First-principles data

YPd (Cmcm), -2.4% uniaxial strain along [010] / MACE-MPA-0 (machine-learned potential) / strain energy per atom 3.122 meV per atom / σ (uniaxial, tension positive) -1.817 GPa
Sn3Pb3Si2 (P3m1), +0.5% biaxial strain in the (0001) plane / PET-OMat-S (machine-learned potential) / strain energy per atom 0.327 meV per atom / mean in-plane normal stress in the tension-positive convention 0.305 GPa